Calculated properties

* PdAuAg6 [P-6m2], neutral Ag vacancy (site 2 of 2), 24-atom cell, from the pure elements: HSE06 (remark: doubtful: it includes the strain energy of another functional's geometry) defect formation energy 0.93 eV
* PbCd5S3Te3 [Cm], neutral Te vacancy (next to 2 Cd and 2 Pb), 36-atom cell, from the pure elements: HSE06 defect formation energy 1.33 eV
* Mo2SeTe3, neutral Mo-on-Se antisite in a sheet, 36-atom cell, from the pure elements: HSE06 (remark: doubtful: it includes the strain energy of another functional's geometry) defect formation energy 4.85 eV
* HfAgZn [P6̄2m], neutral vacancy on the Ag sublattice (VAg) (next to 2 Ag, 6 Hf and 3 Zn), 27-atom supercell, referenced to the pure elements: r2SCAN+SOC (remark: doubtful: it includes the strain energy of another functional's geometry) defect formation energy 1.42 eV
* Hf₅Cu₃ [P4/mmm], neutral Hf antisite on the Cu site (HfCu) (13-fold site), Hf-rich environment, 32 atoms per supercell: PBEsol defect formation energy 1.06 eV
* ZrTi₂Pt₉ [P4/mmm], neutral vacancy on the Pt sublattice (VPt) (site 4 of 4), 24-atom supercell, referenced to the pure elements: SevenNet-l3i5 (machine-learned potential) defect formation energy 1.73 eV
* VCr2Mn3 [P4/mmm], neutral Mn-on-V antisite, 24-atom cell, from the pure elements: rVV10 (remark: doubtful: it includes the strain energy of another functional's geometry) defect formation energy 0.62 eV
* TiCo₂NiSi₂ [P2₁/m], neutral interstitial C (Cᵢ), 24-atom supercell, referenced to the pure elements: r2SCAN defect formation energy 0.86 eV
* HfZrSbAs [P-6m2], neutral As vacancy, 32-atom cell, from the pure elements: r2SCAN defect formation energy 4.66 eV
* ordered Zr₁.₂₅Ti₀.₇₅N [Pmm2], neutral vacancy on the N sublattice (VN) (site 3 of 4), 36-atom supercell, referenced to the pure elements: PBEsol defect formation energy 4.58 eV
* ordered Ge₂.₅Si₄.₅C [Pm], neutral vacancy on the Si sublattice (VSi) (site 8 of 9), 32-atom supercell, referenced to the pure elements: rev-vdW-DF2 (remark: doubtful: it includes the strain energy of another functional's geometry) defect formation energy 1.14 eV
* Y₃Pt₂Zn₉ [C2/m], neutral vacancy on the Y sublattice (VY) (next to 4 Pt and 12 Zn), 28-atom supercell, referenced to the pure elements: r2SCAN defect formation energy 3.00 eV
* Sr₂MnGe₂O₇ [P4̄2₁m], neutral vacancy on the O sublattice (VO) (site 1 of 3), 48-atom supercell, referenced to the pure elements: PBEsol defect formation energy 3.37 eV
* TaPd2Cu [I4/mmm], neutral Pd vacancy, 32-atom cell, from the pure elements: r2SCAN defect formation energy 2.60 eV
* ordered SrGa₁.₅Al₀.₅ [P6̄m2], neutral vacancy on the Sr sublattice (VSr), 24-atom supercell, referenced to the pure elements: r2SCAN defect formation energy 3.48 eV
* AuGeAs₂ [I4̄2d], neutral vacancy on the Au sublattice (VAu), 32-atom supercell, referenced to the pure elements: PET-OMat-S (machine-learned potential) defect formation energy 1.04 eV
* Sc₆Sb₂P [P6̄2m], neutral vacancy on the Sb sublattice (VSb), 27-atom supercell, referenced to the pure elements: SevenNet-l3i5 (machine-learned potential) defect formation energy 3.28 eV
* AgIn₆Au₅Sn₃ [P1], neutral Au antisite on the In site (AuIn) (site 5 of 6), 30-atom supercell, referenced to the pure elements: r2SCAN+D3(BJ)-ATM (remark: doubtful: it includes the strain energy of another functional's geometry) defect formation energy 0.69 eV
* LaZrNi8B2 [P6/mmm], neutral Zr-on-Ni antisite (6-fold site), 36-atom cell, from the pure elements: rMS-RPBEl (remark: doubtful: it includes the strain energy of another functional's geometry) defect formation energy 0.23 eV
* Sr₃AlO [Pm3̄m], neutral vacancy on the Sr sublattice (VSr), 40-atom supercell, referenced to the pure elements: MACE-MPA-0 (machine-learned potential) defect formation energy 1.45 eV
* LuPO₄ [I4₁/a], neutral vacancy on the Lu sublattice (VLu), 24-atom supercell, referenced to the pure elements: SevenNet-0 (machine-learned potential) defect formation energy 13.78 eV
* NbW₃Si₈ [P4/mmm], neutral vacancy on the W sublattice (VW) (site 2 of 2), 48-atom supercell, referenced to the pure elements: SCAN (remark: doubtful: it includes the strain energy of another functional's geometry) defect formation energy 3.78 eV
* LaCoGa₆ [P4/mmm], neutral vacancy on the Ga sublattice (VGa) (next to 2 Co and 3 Ga), 32-atom supercell, referenced to the pure elements: r2SCAN defect formation energy 1.61 eV
* WRhPtNi [I4̄m2], neutral vacancy on the Ni sublattice (VNi), 32-atom supercell, referenced to the pure elements: HSE06 (remark: doubtful: it includes the strain energy of another functional's geometry) defect formation energy 1.51 eV